Calculated properties

formula; symmetry; theory; static refractive index n(0); ε_inf; optical constant n at 589 nm; long-wavelength Δn; birefringence at 589 nm; photon energy hν at the 1 per micron onset of direct absorption [eV]
Li5TiP3; C2/c; r2SCAN shifted to the HSE06 gap; 2.90; 8.38; 3.62; 0.047; 0.149; 1.53
BiCoPa2O8; I-4; r2SCAN+U shifted to the HSE06 gap; 2.41; 5.83; 2.64; 0.002; 0.038; 2.11